{"formula": "OH-terminated α-quartz SiO2(0001) with 9.7 OH nm⁻² as geminal silanols", "case": "N atom (in C12H31N4W; bonded to C and W; N-C 1.45 Å, N-W 1.76 Å) of reacted W(NtBu)2(NMe2)2 (turned into C12H31N4W (with H from the slab, on O)), surface coverage 0.70 nm⁻²", "xc": "r2SCAN on r2SCAN+rVV10 geometries", "remark": "other products may be lower", "Bader charge of N (ground state) [e]": -1.18, "Bader charge of N (with the core hole, counting its charge) [e]": -1.08, "adsorbate's gain of Bader electrons with the core hole (which overstates the charge transfer)": 0.11}
{"formula": "β-Si3N4 (0001) with surface densities of 6.0 nm⁻² for NH2 and 6.0 nm⁻² for NH", "case": "surface N atom (bonded to 2 H and Si, and to B of the adsorbate; donating an H bond to N; level with the adsorbate-free surface's top heavy atom) beside intact adsorbed BF3, surface coverage 0.67 nm⁻²", "xc": "r2SCAN on r2SCAN+rVV10 geometries", "Bader charge of N (ground state) [e]": -1.70, "Bader charge of N (with the core hole, counting its charge) [e]": -1.51}
{"formula": "H-covered Ru(0001) (θ = 1 ML, fcc sites)", "case": "N atom (in C6H16N, which has no bond to the surface; bonded to H and 3 C) of reacted NEt3 (turned into C6H16N (with H from the slab, with no bond to the surface)), surface coverage 0.99 nm⁻²", "xc": "r2SCAN on r2SCAN+rVV10 geometries", "remark": "other products may be lower", "Bader charge of N (ground state) [e]": -1.10}
{"formula": "wurtzite aluminium nitride", "case": "pair made of interstitial nitrogen and interstitial nitrogen (N_i–N_i), net charge 0 e", "xc": "DFT-r2SCAN", "Bader charge of N (one atom 0.6 Å from the defect's centre, the lower in value of 2 sorts there) [e]": -0.83, "Bader charge of N (one atom 0.6 Å from the defect's centre, the higher in value of 2 sorts there) [e]": -0.58, "Bader charge of N (one atom 1.7 Å from the defect's centre) [e]": -1.44, "Bader charge of Al (one atom 2.0 Å from the defect's centre) [e]": 2.41, "Bader charge of Al (one atom 2.1 Å from the defect's centre) [e]": 2.38, "Bader charge of Al (one atom 2.3 Å from the defect's centre) [e]": 2.42}
{"formula": "wurtzite GaN", "sg": "P63mc", "case": "interstitial H next to interstitial N, charge 0", "xc": "DFT-r2SCAN", "Bader charge of N (one atom 3.3 Å from the defect's centre) [e]": -1.61, "Bader charge of N (mean over 2 atoms 3.5 Å from the defect's centre) [e]": -1.61, "Bader charge of N (one atom 3.7 Å from the defect's centre) [e]": -1.62, "Bader charge of N (one atom 4.0 Å from the defect's centre) [e]": -1.61, "Bader charge of N (one atom 4.3 Å from the defect's centre) [e]": -1.62}
{"formula": "nickel monosilicide", "sg": "No. 62", "case": "nitrogen interstitial migration, top of the minimum-energy path for diffusion along [100], 2 Si and 2 Ni in the coordination shell of N", "xc": "DFT-r2SCAN", "Bader charge of N [e]": -1.98, "Bader volume of N [Å³]": 10.6}
{"formula": "clean Mo(110)", "case": "N atom (bonded to 2 C, and to 2 Mo of the surface) of intact adsorbed imidazole, surface coverage 0.89 nm⁻²", "xc": "r2SCAN on r2SCAN+rVV10 geometries", "Bader charge of N (ground state) [e]": -1.23, "Bader charge of N (with the core hole, counting its charge) [e]": -1.19, "adsorbate's gain of Bader electrons with the core hole (which overstates the charge transfer)": 0.80}
{"formula": "hydroxylated monoclinic HfO2 (-111) facet with 2.3 terminal OH and 2.3 μ-OH groups per nm²", "case": "N atom (bonded to 3 H, and to Hf of the surface; donating an H bond to O) of intact adsorbed NH3, surface coverage 0.76 nm⁻²", "xc": "r2SCAN on r2SCAN+rVV10 geometries", "Bader charge of N (ground state) [e]": -1.34, "Bader charge of N (with the core hole, counting its charge) [e]": -1.31, "adsorbate's gain of Bader electrons with the core hole (which overstates the charge transfer)": 0.18}